Q: What does BEEF-vdW give for a neutral vacant Ni site (Va(Ni)) (site 2 of 2) in Pd2Ni2AgIn5 in No. 156 (periodic cell with 30 atoms)?
A: The density of states within about 0.4 eV of the Fermi energy is 0.464 states/eV per atom.